Simulation summary

Crystal & Symmetry & System & Functional & Substitution energy [eV] \\
\hline
kesterite Cu2ZnGeS4 & I-4 & Mn substituting for Cu (site 1 of 2), 1 in 8 & SevenNet-0 (machine-learned potential) & -0.2 \\